crystal	case	theory	remark	result
elementary step RuCl₂* → RuCl* + Cl* on the Ru/Si-terminated (110) surface of RuSi in the CsCl structure type	-	r2SCAN+rVV10//rev-vdW-DF2	this method puts whole depositions too far uphill	reaction energy for separately adsorbed reactants and products 0.65 eV
low-cristobalite SiO₂(101) carrying 4.9 single silanol (≡Si–OH) sites per nm²	etch step (*O)SiF3 + PF3(g) → *OPF2 + SiF4(g) (PF3 breaking the last Si-O back bond; once the site has reacted with 2 HF), 1.63 nm² cell	rev-vdW-DF2//r2SCAN+rVV10	not checked against measurements	energy of reaction for infinitely separated reactants and products 0.04 eV
dissociation step CN(a) → C(a) + N(a) on Mo(110) with a pre-existing adlayer of 10.7 O atoms per nm²	1.12 nm² cell	r2SCAN+rVV10//rev-vdW-DF2	not checked against measurements; the layer rearranges into a higher form than its reference, and a lower one may exist; the layer has a lower arrangement that the search missed	reaction energy for separately adsorbed reactants and products -1.00 eV
MoO₂(NH₂)Cl* + H* → MoO₂(NH₂)* + HCl* on the Mo/N-terminated β-Mo₂N(001) surface	-	RPBE//rev-vdW-DF2	this method puts whole depositions too far uphill	reaction energy for separately adsorbed reactants and products 2.24 eV
CHCHCHCHCHCHCHC* → CHCHCHCH* + CHCHCHC* on Al-terminated θ-CuAl₂(001)	-	optB88-vdW//rev-vdW-DF2	not checked against measurements	reaction energy for separately adsorbed reactants and products 0.56 eV
amorphous MoO₃ with an OH density of 4.1 nm⁻², as a model of native Mo oxide	reaction [C4H9O3P]H* + HfCl4 → [C4H9O3P]HfCl3* + HCl at a full inhibitor layer of butylphosphonic acid (bound by BuPO3H2 + OH* → PC4H10O3* + H2O; 3.4 per nm²), less one molecule per cell,, 1.46 nm² cell	optB88-vdW//r2SCAN+rVV10	not checked against measurements; a structure isn't fully relaxed; one patch of a glass that a learned potential made; the reference layer relaxed to a lower form	reaction energy including product desorption, relative to the separated reactants -1.17 eV
clean (110) surface of tungsten	reaction HBpin → B(pin)* + H* (HBpin = pinacolborane), 1.13 nm² cell	r2SCAN+rVV10	not checked against measurements	reaction energy with the products still adsorbed, referenced to the separated reactants -2.46 eV
clean (0001) surface of ruthenium	reaction Hf(NEtMe)4 → Hf(NEtMe)3* + NEtMe* (Hf(NEtMe)4 = tetrakis(ethylmethylamido)hafnium) at a full inhibitor layer of bis(dimethylamino)dimethylsilane (bound by SiMe2(NMe2)2 → SiC6H17N2* + ½ H2; 1.9 per nm²), 1.57 nm² cell	r2SCAN+rVV10	not checked against measurements; a product has no bond to the surface, and might desorb; other bonds change too; the inhibitors move aside, over an unknown barrier	reaction energy with the products still adsorbed, referenced to the separated reactants 1.35 eV
*PF₂O → *PF₂ + *O over Rh(111)	-	RPBE//rev-vdW-DF2	not checked against measurements	reaction energy for separately adsorbed reactants and products 0.36 eV
hydroxylated monoclinic HfO2(-111), with 2.3 terminal OH and 2.3 bridging OH per nm²	reaction O-H* + O-HfBr3* → (O)2HfBr2* + HBr (later ligand exchange; following O-H* + HfBr4 → O-HfBr3* + HBr; the grafted Hf is bonded to two O and one OH of the surface), 1.31 nm² cell	RPBE//r2SCAN+rVV10	not checked against measurements; other bonds change too	reaction energy to the separated products 1.43 eV; reaction energy ΔE before by-product desorption, products adsorbed 1.41 eV; energy of desorption of the gaseous product 0.01 eV
Ti(NH)Cl₃* dissociation to Ti(NH)Cl₂* + Cl* on the TiN(100) surface exposing both N and Ti	-	r2SCAN+rVV10//rev-vdW-DF2	this method puts whole depositions too far uphill	reaction energy for separately adsorbed reactants and products 0.65 eV
HCOOH* dissociation into HCO* and OH* on Ni(111)	-	optB88-vdW//rev-vdW-DF2	not checked against measurements	reaction energy for separately adsorbed reactants and products -0.19 eV
CH₃C(CH₂)(CH₃)N(a) → CH₃C(CH₂)CH₃(a) + N(a) on the Si-terminated (110) face of Mo₃Si	-	optB88-vdW//rev-vdW-DF2	not checked against measurements	reaction energy for separately adsorbed reactants and products 0.90 eV
reaction Ti(N(CH3)2)2Cl2* → Ti(CH3NCH2)(N(CH3)2)Cl2* + H* on Al-terminated Al3Ti(110)	-	r2SCAN+rVV10//rev-vdW-DF2	this method puts whole depositions too far uphill	reaction energy for separately adsorbed reactants and products 0.53 eV
the reaction AlH3* + CuI* → AlH3I* + Cu* on Cu(111)	-	RPBE//rev-vdW-DF2	this method puts whole depositions too far uphill; a bond is so stretched that an adsorbate may be little more than its pieces	reaction energy for separately adsorbed reactants and products 0.14 eV
Si(100)-(2×1) with two H per dimer, one on each dimer atom	reaction BuPO3H2 → O2P(OH)Bu* + H* (by O-H scission, opening one of the surface's Si-Si bonds; BuPO3H2 = butylphosphonic acid), 1.18 nm² cell	optB88-vdW//r2SCAN+rVV10	not checked against measurements	reaction energy with the products still adsorbed, referenced to the separated reactants -1.34 eV
the reaction Ir(CH2CHCH2)2* + O* → Ir(CH2CHCH2)* + CH2CH(CH2)O* on Ir(111)	-	rev-vdW-DF2	this method puts whole depositions too far uphill	reaction energy for separately adsorbed reactants and products 0.23 eV
amorphous-phase Na₂Si₂O₅	reaction Si-O + H2O → Si-OH + H-O of one molecule with one Si-O bond, at one 1.56 Å bond picked as typical, with the attacked Si bonded to 4 O, and the leaving O to 1 Si and 3 Na at angles of 112°, 113° and 144° to the bond	r2SCAN on r2SCAN+rVV10 geometries	the same calculation in r2SCAN+rVV10 missed its lab check on reaction energies; a learned potential made the glass; other bonds change too; the search is unsure in glasses with a metal; the attacked bond doesn't fully break; includes a lasting rearrangement of the glass	energy change on reaction, starting from the free gas and the gas-free glass (negative when favoured) 0.25 eV
surface reaction SiFI_ads → SiF_ads + I_ads on C54-type TiSi₂(131) terminated by both Si and Ti atoms (axis convention a < b < c)	-	RPBE//rev-vdW-DF2	not checked against measurements	reaction energy for separately adsorbed reactants and products -0.34 eV
reaction cyclo[C(CH2CH3)(Si)CHCHCHCH]* → (EtCp)* + Si* on Ni-terminated δ-Ni2Si(100) (axes b < a < c)	-	r2SCAN+rVV10//rev-vdW-DF2	not checked against measurements; the surface itself rearranges	reaction energy for separately adsorbed reactants and products 0.25 eV
clean bixbyite Y₂O₃(111)	etch step HF(g) → F (on 3 Y) + H (on 1 O) (HF splitting its H-F bond, starting over Y and O), 1.94 nm² cell	RPBE//r2SCAN+rVV10	not checked against measurements	ΔE from the separated reactants to the product -2.47 eV
β-Si₃N₄(0001) surface with 6.0 NH₂/nm² and 6.0 NH/nm²	reaction N-MoCl4* + NH3 → N-MoCl3(NH2)* + HCl (co-reactant's ligand exchange; following N-H* + MoCl5 → N-MoCl4* + HCl; the grafted Mo is bonded to one N of the surface; one surface proton has also moved), 1.50 nm² cell	r2SCAN+rVV10	not checked against measurements; other bonds change too	E_rxn (separated products vs. separated reactants) 0.69 eV; reaction energy ΔE, separated reactants → adsorbed products (before desorption) -0.04 eV; energy of desorption of the gaseous product 0.73 eV
Al(CH₃)₃Cl + Rh(CO)₂ → Al(CH₃)₂Cl + Rh(CH₃)(CO)₂ reaction with all species adsorbed on Al/Rh-terminated RhAl(110)	-	optB88-vdW//rev-vdW-DF2	this method puts whole depositions too far uphill; a pose with a barely broken bond is lower	reaction energy for separately adsorbed reactants and products -0.33 eV
the reaction P2* → 2 P* on Si-terminated tetragonal MoSi2(112)	-	RPBE//rev-vdW-DF2	not checked against measurements; the surface itself rearranges	reaction energy for separately adsorbed reactants and products -0.25 eV